Computed values

- MnCu5Sb (P4/mmm): SevenNet-l3i5 (machine-learned potential) formation energy from the elements 0.1 eV atom⁻¹
- NbWO4 (Cmmm): LAK (remark: doubtful: it includes the strain energy of another functional's geometry) formation energy from the elements -2.4 eV atom⁻¹
- In2Al4P3Sb3 (P-4m2): LAK (remark: doubtful: it includes the strain energy of another functional's geometry) formation energy from the elements -0.4 eV atom⁻¹
- Ir5Ni2Si2Ge2 (P3m1): revTPSS (remark: doubtful: it includes the strain energy of another functional's geometry) formation energy from the elements -0.3 eV atom⁻¹
- Zr3In2Ga (P4/mmm): AM05 (remark: doubtful: it includes the strain energy of another functional's geometry) formation energy from the elements -0.5 eV atom⁻¹
- Ti2CoCuAl4 (R-3m): GGA-PBEsol formation energy from the elements -0.2 eV atom⁻¹
- Ta3W2Ru (Cmmm): BEEF-vdW (remark: doubtful: it includes the strain energy of another functional's geometry) formation energy from the elements -0.2 eV atom⁻¹
- NaFeBi2O6 (R3): r²SCAN formation energy from the elements -1.4 eV atom⁻¹
- Fe2TlS3 (Cmcm): GGA-PBEsol formation energy from the elements -0.5 eV atom⁻¹
- La5PSb4 (I4/mmm): PET-OMat-S (machine-learned potential) formation energy from the elements -1.3 eV atom⁻¹
- RbTlSc2S4 (P-6m2): WC (remark: doubtful: it includes the strain energy of another functional's geometry) formation energy from the elements -1.6 eV atom⁻¹
- Ta4Ni (I4/m): MACE-MPA-0 (machine-learned potential) formation energy from the elements 0.0 eV atom⁻¹
- Sc2SbS (Pmmn): r²SCAN formation energy from the elements -1.6 eV atom⁻¹
- C10H9ClN2O (P-1): r²SCAN+D3(BJ) (remark: doubtful: the cell isn't fully relaxed) formation energy from the elements -0.2 eV atom⁻¹
- Nb2Ru5Al (Pmmm): MS-B86bl (remark: doubtful: it includes the strain energy of another functional's geometry) formation energy from the elements -0.3 eV atom⁻¹
- C4H10S (P1): r²SCAN+D3(BJ) formation energy from the elements -0.2 eV atom⁻¹
- MgZrRuRh (P-42m): LDA (remark: doubtful: it includes the strain energy of another functional's geometry) formation energy from the elements -0.5 eV atom⁻¹
- Zn2CdSe3 (Cmc21): MS-B86bl (remark: doubtful: it includes the strain energy of another functional's geometry) formation energy from the elements -0.6 eV atom⁻¹
- TaVO4 (Pmc21): r²SCAN formation energy from the elements -2.8 eV atom⁻¹
- Si4AsN3O2 (Cc), P1 ordered phase, 31% dissimilar pairs: MACE-MPA-0 (machine-learned potential) formation energy from the elements -1.3 eV atom⁻¹
- LaCu2Ga (R-3m): r²SCAN formation energy from the elements -0.4 eV atom⁻¹
- Ti2WP2 (P4/mbm): PET-MAD-S 1.6 (machine-learned potential) formation energy from the elements -1.0 eV atom⁻¹
- Ba2Ag2Pd2Sb3 (I-4m2): OFR2 formation energy from the elements -0.7 eV atom⁻¹
- FeNi9Li2 (P4/mmm): GGA-PBEsol formation energy from the elements 0.0 eV atom⁻¹